Calculated properties

With DFT (PBEsol), we obtain for the bcc W(110) / 12.3 S atoms per nm² / bcc W(110) junction (listed from the bottom up, close-packed rows parallel) (remark: the same calculation in r2SCAN missed its lab check; an idealized interface; a small or negative work is unsure) a separation energy per unit area at the weakest plane of 0.06 J/m2.